Calculated properties

Crystal, Case, Method, "Zero-point energy difference, product minus isolated reactants [eV]"
H/Si(100)-(2×1) with H-Si-Si-H dimers, "etch step (*Si)2(*SiH)SiH + H2O2(g) → (*Si)2SiH(OH) + *SiH(OH) (H2O2 breaking the Si-Si dimer bond; biaxially strained by +2%), 1.23 nm² slab model", r²SCAN+rVV10, 0.07